Computed values

w-boron nitride by LDA => length of lattice vector a 2.527 angstrom, c 4.181 angstrom [expt.: a = 2.55 Å (wurtzite, 300 K)]
rhombohedral indium monotelluride (R3m), sheet, number of layers: 1 by SevenNet-0+D3(BJ) (machine-learned potential) => ΔHf -0.19 eV/atom
corundum-type In2O3 (R-3c), (0001) surface, 4.8 Å film by PBEsol => E_vac − E_VBM 5.61 eV [expt.: In2O3 (Ia-3): ionisation energy = 8.15 eV]
monoclinic WMoSi4 (C2/m), Fe incorporated on the Mo sublattice (FeMo), with 25% iron by PBEsol => length of lattice vector a 8.398 angstrom, lattice parameter b 3.188 angstrom, c 6.364 angstrom, average distance from the dopant site to its 10 nearest neighbors 2.560 angstrom, volume change per atom -1.286 %
tetragonal scandium phosphate (I-4), (100) surface plane, slab thickness = 14.3 Å by PBEsol (remark: doubtful: it includes the strain energy of another functional's geometry) => E_surf 0.88 J m-2
tetragonal PtNiGeSi (P4mm) by PBEsol => C13 127.6 GPa, C33 356.3 GPa, C44 75.60 GPa
Al4Te2SeS, sheet by PBE+D3 => EA 3.81 eV
monoclinic Al3GaSb2Bi2 (C2) by HSE06 (remark: doubtful: it includes the strain energy of another functional's geometry) => mixing enthalpy with respect to I-42d Ga2SbBi and I-42d Al2SbBi 3.718 meV atom⁻¹
orthorhombic osmium diboride (Pmmn) by PET-OMAD-S (machine-learned potential) => ΔHf -0.23 eV/atom
rock-salt ScN (Fm-3m), (110) surface, 11.1 Å film by PET-MAD-S 1.6 (machine-learned potential) => E_surf 3.07 J m-2
wurtzite InSb (P63mc), (11-20) surface, 9.4 Å film by PBE => E_vac − E_VBM 4.77 eV [expt.: InSb (F-43m): ionisation energy = 4.8 eV (photoemission threshold)]
hexagonal HfWN2 (P-6m2), (11-20) surface plane, slab thickness = 8.7 Å by r²SCAN => work function φ 4.33 eV
cobalt aluminide, (110) film, slab thickness of about 10 Å by PBE => length of lattice vector a 2.851 angstrom, lattice parameter b 4.032 angstrom, mean distance to the closest neighbouring atom 2.439 angstrom, thickness t measured between outermost atomic centres 8.273 angstrom
triclinic K4PbO4 (P-1) by MACE-MPA-0 (machine-learned potential) => ΔHf -1.40 eV/atom
trigonal KTlCl2 (P-3m1), (10-10) surface plane, slab thickness = 7.5 Å by PBEsol => EA 2.44 eV
rhombohedral CsRbI2 (R-3m) by PBE (remark: without LO-TO splitting) => highest-frequency Γ mode without LO–TO splitting 71 cm⁻¹